Crystal  Symmetry  Case  Theory  Mean atomic volume [Å³ per atom]
Cl₂OS  P2₁/c  at 1 GPa  SevenNet-0+D3(BJ) (machine-learned potential)  20.7
Hf₂NbS₁₀Zr₂  P3m1  at 0.5 GPa  r2SCAN+D3(BJ)  21.5